BiSe2 (bismuth diselenide) (space group No. 164) / DFT-PBEsol / theoretical band gap Eg: 0.00 eV